First-principles data

B2 Ti3 Zr1 [P1̄] (-1.5% (100) biaxial strain) was studied in r2SCAN+D3(BJ)-ATM, where its density of states within about 0.4 eV of the Fermi level equals 0.664 states/eV per atom, its energy relative to the unstrained cell equals 6.811 meV/atom and its mean in-plane stress, positive in tension equals -5.376 GPa.

TiGa2 [Cmmm] (+1.2% uniaxial strain along [010]) was studied in WC, where its calculated band gap equals 0.00 eV.

Within DFT (PBEsol), CoAu4Mg3 [I4/mmm] is found to have a volume of 16.2 Å³ per atom.

C2H6Zn [P21/c] (at 2 GPa) was studied in PET-OMat-S+D3(BJ) (machine-learned potential), where its volume equals 8.3 Å³ per atom.